DFT results

Compound; Symmetry; System; Theory; Remark; E_f [eV/atom]; lab value
Ca3SO6; R-3; -; DFT-LDA; -; -2.7; -
Tl5CuO2Te; P4/mmm; -; r2SCAN+rVV10; doubtful: it includes the strain energy of another functional's geometry; -0.4; -
Pt4Zr4CN; C2/m; -; DFT (PBEsol); -; 0.3; -
C22H32O4; P-1; -; SCAN+rVV10; doubtful: it includes the strain energy of another functional's geometry; -0.2; -
Ru6Al5Pb; Cmmm; -; mBEEF; doubtful: it includes the strain energy of another functional's geometry; -0.6; -
Zr3VIn2C2; P3m1; -; vdW-DF3-opt1; -; -0.7; -
Au3PdSn3; R-3; -; rev-vdW-DF2; doubtful: it includes the strain energy of another functional's geometry; -0.2; -
Cu2ZnGeS4; P-42m; -; DFT (PBEsol); -; -0.5; -
6H-SiC; P63mc; started as P63mc (form 1); r2SCAN meta-GGA; -; -0.4; formation enthalpy = -0.338 eV/atom (6H, 298 K)
Fe5Ge; P4/mmm; -; MS1; -; 0.0; -
MgCd2WN4; I-42m; -; WC; -; -0.5; -
Au4Ag2Li3; C2/m; -; HSE06 hybrid DFT; -; -0.3; -
Ti4InSn; P-6m2; -; r2SCAN meta-GGA; -; -0.3; -
Li2CdPbO4; Imma; 46% unlike-species pairs, Imma ordering; SevenNet-l3i5 (machine-learned potential); -; -1.3; -
Ba3GeAlSn2; Imm2; -; BEEF-vdW; -; -0.6; -
BaCaZr2O6; Amm2; -; WC; -; -3.4; -
Ti3Mn5Co3Zn; P3m1; -; r2SCAN meta-GGA; doubtful: it includes the strain energy of another functional's geometry; 0.0; -
OsFeNi4; Pmmm; -; r2SCAN meta-GGA; doubtful: it includes the strain energy of another functional's geometry; 0.0; -
ZrTa7C4; Pm; -; DFT (PBEsol); -; -0.6; -
Sr2AuAl; R3m; -; r2SCAN+rVV10; doubtful: it includes the strain energy of another functional's geometry; -0.5; -
NaAuTeSe2; C2/c; -; PBEsol+D3; doubtful: it relaxed to a cell whose proportions differ from the given one's by over 8%; -0.3; -
Ag6Cu3AlIn2; C2/m; -; DFT-LDA; doubtful: it includes the strain energy of another functional's geometry; 0.0; -
Nb2InSn3; Fdd2; -; PET-MAD-S 1.6 (machine-learned potential); -; -0.1; -
HfTa3SiC2; Cmcm; -; r2SCAN meta-GGA; -; -0.7; -
ordered Hf0.5Ti0.5Se2; C2/m; -; r2SCAN+rVV10; -; -1.4; -
AgLi2PSe4; I-42m; -; WC; -; -0.5; -
CaCu6As2; P4/mmm; -; SevenNet-0 (machine-learned potential); -; -0.2; -
Co3Fe2Pt; P3m1; -; optB88-vdW; doubtful: it includes the strain energy of another functional's geometry; 0.1; -
Ti8GaN4; I4/m; -; r2SCAN meta-GGA; -; -1.4; -
RbSbV2O6; I-42m; -; r2SCAN meta-GGA; -; -2.0; -
Ba2NiCu3Si2; P3m1; -; HSE06 hybrid DFT; -; -0.3; -
V2Sn3SSe9; P3m1; -; r2SCAN+rVV10; -; -0.6; -